crystal & space group & case & method & volume [Å3/atom] \\
\hline
Sr$_3$SSe$_2$ & P-3m1 & under uniaxial strain of -0.5% in the [1-100] direction & r2SCAN meta-GGA & 29.7 \\
Ti$_3$Mn$_3$IrRh$_2$Sn$_3$ & Imm2 & - & r²SCAN+rVV10 & 14.6 \\